First-principles data

According to G₀W₀@r²SCAN, tetragonal NbKF6 in P42/mcm, #132 (start: r²SCAN, carriers: electrons) has an electron mass by G0W0, in the lightest direction of 43.33 mₑ, an assured density-of-states mass of the electrons by G0W0 of 11.25 mₑ, a complexity factor of the electrons by G0W0 of 0.6 and an assured complexity factor of the electrons by G0W0 of 0.6.